Formula; Symmetry; Case; Functional; Remark; Result
graphene (free-standing) with a divacancy whose 4 rim atoms are N instead of C, plus one Ne atom; -; -; transition-state theory on rev-vdW-DF2 on r2SCAN+rVV10 geometries; "not checked against measurements; rough, by a factor of ten or more; no tunnelling"; "log10 of the rate of crossing the barrier through the sheet in s⁻¹ (per opening, from the gas at 1 bar, 25 °C) -46.5; log10 of the rate of crossing the barrier through the sheet in s⁻¹ (per opening, from the gas at 1 bar, 400 °C) -17.3"
zirconium diboride (ZrB₂); P6/mmm; rhodium substitutional on boron, Δμi ≤ 0 and vacancy E_f ≥ 0 as the only bounds on the rich limits, no limits from other compounds; optB86b-vdW on r2SCAN geometries; "not checked against measurements; may not be converged with the cell's size"; "solution energy (Zr-rich, Rh from bulk Rh) 2.65 eV; solution energy (B-rich, Rh from bulk Rh) 4.23 eV"
α-quartz silica; -; germanium substitutional on silicon neighboring a tin substitutional on silicon, charge -1, spin 1/2, about C1 symmetry, nucleus: Si with 4 O at 1.58 to 1.63 Å, 3.34 Å from the atom with the most spin; DD-PBE0 on HSE06 geometries; "a lower, rearranged state exists; the isotropic part lacks core polarization"; "isotropic ²⁹Si hyperfine coupling a -11.7 MHz; axial ²⁹Si hyperfine coupling b (A∥ = a + 2b) -0.75 MHz"
substitutional N on an O site near the amorphous Al₂O₃/amorphous InGaZn₄O₇ interface; -; at a depth of 0.0 Å in amorphous Al₂O₃ from interface 1, with 2 Al and 2 Zn nearest neighbors; HSE06 hybrid DFT; "one site in one model; a metastable level; not converged with the cell's size; this method missed its lab check; includes rebonding"; mass-weighted displacement ΔQ between the charge states (+1/0) 14.5 amu^½ Å
S substituting for Al at the metastable form of the coincidence interface of Al3Sc(111) with N-terminated wurtzite AlN(000-1); -; substituting for Al 1.7 Å from the interface plane, one solute atom per 1.16 nm², matched at 4:13 surface cells, rotated by 13.9°, AlN strained by 3.2% and 3.2%; r2SCAN meta-GGA; "not checked against measurements; an idealized interface, with no sites tried inside the AlN; the clean interface may be only metastable; the solute relaxes over 1 Å off that site"; segregation energy from a substitutional site in bulk Al3Sc (negative if bound) -1.96 eV
amorphous indium gallium zinc oxide with an atomic ratio of In:Ga:Zn = 1:2:1; -; "Ga atom (neighbours O at 1.88, 1.88, 1.95, 2.02 and 2.08 Å; nearest metal Ga at 2.78 Å; 3.63 Å from the defect) at an O vacancy (charge +2; the missing O was bonded to 1 In and 3 Ga; nearest metals In at 2.0 Å, Ga at 2.3 Å, Ga at 2.3 Å, Ga at 2.6 Å and Ga at 3.4 Å)"; r2SCAN meta-GGA; "such values missed their lab check; a learned potential made the glass; includes a lasting rearrangement of the glass"; "quadrupole coupling C_Q of ⁷¹Ga -16.1 MHz; field-gradient asymmetry η 0.76"
N₂H₄(ads) → NH₂NH(ads) + H(ads) on Ir(111) with 1.9 nm⁻² of preadsorbed hexafluoroacetylacetonate; -; 1.61 nm² cell, hfac: hexafluoroacetylacetonate; harmonic transition-state theory on rev-vdW-DF2; "this method missed its lab check on clean surfaces' barriers; the barrier may be too high, as the path starts above the reactants' lowest state; any barrier to entering the layer is left out"; log10 of the reaction probability per collision from the gas (300 °C, if the layer doesn't block it) 0.0
dissociation of adsorbed CH₃CH(CH₃)OH into adsorbed CH₃CH(CH₃)O and H on CO-precovered Mo(110) (10.7 CO per nm²); -; surface cell area 1.12 nm²; RPBE//rev-vdW-DF2; -; energy of the transition state relative to the gas-phase reactant 2.69 eV
monoclinic HfO2; P21/c; Zr on Hf's site next to interstitial H, charge 0, spin 1/2, about C1 symmetry, nucleus: Hf with 7 O at 2.05 to 2.25 Å, 3.53 Å from the atom with the most spin; HSE06 hybrid DFT; "hardly checked against measurements for such a metal; this charge is never the stable one; the isotropic part lacks core polarization"; "isotropic ¹⁷⁷Hf hyperfine coupling a 11.6 MHz; axial ¹⁷⁷Hf hyperfine coupling b (A∥ = a + 2b) -0.35 MHz"
reaction CH* → C* + H* on Si-terminated tetragonal WSi2(112) precovered with 4.8 F per nm²; -; surface cell area 1.24 nm²; r2SCAN+rVV10//rev-vdW-DF2; "the same calculation in rev-vdW-DF2 missed its lab check on clean surfaces' barriers; the surface itself rearranges"; "activation barrier from the adsorbed reactant 1.89 eV; reverse activation barrier from the separately adsorbed products 0.71 eV; energy of the transition state less that on the clean surface, both relative to the gas -0.04 eV"
niobium diboride (NbB₂); P6/mmm; titanium diffusing interstitially; RPBE on r2SCAN geometries; not checked against measurements; "migration barrier (within the (001) plane) 1.20 eV; migration barrier (in all three dimensions) 1.44 eV; solution energy at the highest saddle (against bulk Ti) 10.28 eV; energy of the true interstitial above the lowest form, where it takes a host atom's site 0.61 eV; migration barrier as a true interstitial, never resting on a host atom's site 0.65 eV"
polar orthorhombic (Pca21) ZrO2 with Sr on 3.12% of the cation sites and W on 3.12% of the cation sites; -; stress-free, one quasi-random Zr30SrWO64 cell, lowest unconstrained path found for polarization reversal in 32 formula units; DFT-LDA; not checked against measurements; switching barrier 17.4 meV per formula unit
beryllium-doped HfO₂, antipolar orthorhombic phase (Pbca), 3.12% of cation sites doped, 1.56% of oxygen sites vacant as compensation; -; on a (001) polar-phase template at 0% epitaxial strain, in its own energetically favored orientation, one Hf₃₁BeO₆₃ quasirandom configuration; r2SCAN+rVV10; -; "mean Bader charge of Be 1.76 e; mean Bader charge of Hf 2.73 e; mean Bader charge of O -1.37 e"
4H-silicon carbide; P6₃mc; calcium substitutional on silicon, 4H polytype, charge 0, spin 1, on the quasi-cubic site of Si, about Cs symmetry, nucleus: Si with 4 C at 1.86 to 1.91 Å, 1.86 Å from the atom with the most spin, mean of 4 alike; PBEsol on HSE06 geometries; -; net spin on the atom (in its Voronoi cell) 0.008 electrons
gaseous Co(OH); -; name: hydroxocobalt; G0W0@ωB97X-D3(BJ)//ωB97X-D3(BJ); "not checked against measurements; spin-contaminated"; "binding energy of occupied level 1 (counted from the highest, with levels of like energy grouped) 7.5 eV; binding energy of occupied level 2 (counted from the highest, with levels of like energy grouped) 9.0 eV; binding energy of occupied level 3 (counted from the highest, with levels of like energy grouped) 9.1 eV; binding energy of occupied level 4 (counted from the highest, with levels of like energy grouped) 9.5 eV; binding energy of occupied level 5 (counted from the highest, with levels of like energy grouped) 9.9 eV; binding energy of occupied level 6 (counted from the highest, with levels of like energy grouped) 10.5 eV"
gaseous Ti(OMe)3(NHMe2); -; name: (dimethylamine)trimethoxotitanium; ωB97M-V//ωB97X-D3(BJ); "not checked against measurements; the ion is at best metastable; a ground state's spin is unsure; spin-contaminated"; adiabatic electron affinity -0.41 eV
Al(111) (clean surface); -; ordered monolayer of the phosphonic acid C6H7O3P (R-PO(OH)2 → RPO3H* + ½ H2, R = phenyl), 4.84 molecules/nm², 2 per cell; r2SCAN+rVV10 on rev-vdW-DF2 geometries; "this kind of calculation missed its lab check; such changes were mostly too negative; a thicker slab binds a little more weakly"; change in work function on coating -2.16 eV
ZrF* on Si-terminated ZrSi₂(021) (c < a < b); -; -; rev-vdW-DF2; -; "shortest bond from adsorbate Zr to surface Si 2.65 Å; shortest bond from adsorbate Zr to surface Zr 3.14 Å; Zr-F bond length within the adsorbate 1.92 Å"
bare (110) surface of RuO₂; -; ordered monolayer of the sulfonic acid C6H6O3S (R-SO3H → RSO3* + H*, R = phenyl, H* on a surface anion), 5.1 molecules/nm², 2 per cell; rev-vdW-DF2; "not checked against measurements; r2SCAN+rVV10's magnetism here may be an artefact"; work function of the uncoated surface 5.68 eV
an O vacancy with added 2 H near the interface of La-doped HfO2/SiO2 on Si(001); -; 0.2 Å into the amorphous HfO2 from interface 2, the first interface of SiO2 with HfO2; HSE06 hybrid DFT; "one site in one model; not checked against measurements"; "binding energy (positive if bound) relative to 2 free H atoms (charge +1 before and after) 4.40 eV; binding energy (positive if bound) relative to 2 free H atoms (charge 0 before and after) 5.32 eV"
zinc-blende gallium phosphide; F-43m; nitrogen substitutional on phosphorus neighboring a tellurium substitutional on phosphorus, charge +1, atom: Te with 4 Ga at 2.63 to 2.67 Å, part of the defect; r2SCAN ΔSCF; "such values missed their lab check, which had only other elements; one k-point can split like atoms by about 0.3 eV"; "core-level Te 3d binding-energy shift (relative to Te on P's site at charge +1) -0.03 eV; initial-state part of the Te 3d shift (relative to Te on P's site at charge +1) -0.03 eV; final-state (screening) part of the Te 3d shift (relative to Te on P's site at charge +1) 0.00 eV"
amorphous In-Ga oxide (In:Ga = 1:2); -; "Ga atom (neighbours O at 1.82, 1.86, 1.88 and 1.88 Å; nearest metal Ga at 2.98 Å), defect-free, quenched sample 5"; LAK ΔSCF on r2SCAN geometries; "not checked against measurements; a learned potential made the glass"; core-level Ga 2p binding-energy shift (relative to its element's mean in the defect-free film) -0.09 eV
abstraction reaction Pt(CH₃)₂(CO)₂ + NH₂ → Pt(CH₂)(CH₃)(CO)₂ + NH₃ in the gas phase; -; -; ωB97M-V//ωB97X-D3(BJ); this method missed its lab check on transition metals' reaction enthalpies; "reaction enthalpy at 298 K -38.3 kJ/mol; Gibbs energy of reaction at 100 °C and 1 bar -37.5 kJ/mol; Gibbs energy of reaction at 200 °C and 1 bar -37.6 kJ/mol; Gibbs energy of reaction at 300 °C and 1 bar -37.8 kJ/mol; Gibbs energy of reaction at 400 °C and 1 bar -38.0 kJ/mol"
clean α-Al₂O₃(0001) surface; -; "surface Al atom (bonded to 3 O, and to Cl of the adsorbate; 0.4 Å above the adsorbate-free surface's top heavy atom; Al-O 1.72 to 1.75 Å, Al-adsorbate Cl 2.28 Å; one of 3 alike) beside the adsorbed product of the step SiCl3* → SiCl2* + Cl* (earlier: Si2Cl6 dissociates at its bond to SiCl3; SiCl3 = trichlorosilyl), surface coverage 0.73 nm⁻²"; r2SCAN ΔSCF on r2SCAN+rVV10 geometries; "its lab check passed, but had no case like this; the product may have lower forms"; "core-level Al 2p3/2 binding-energy shift (relative to the substrate's own line) -0.25 eV; initial-state part of the Al 2p3/2 shift (relative to the substrate's own line) -0.46 eV; final-state (screening) part of the Al 2p3/2 shift (relative to the substrate's own line) 0.21 eV"